r2SCAN+rVV10 gives face-centered cubic Pd(111) on rhombohedral Ca₂PI(101̄4), fit 4 a shortest interatomic distance across the interface of 2.31 angstrom and an interface dipole potential of 2.21 eV.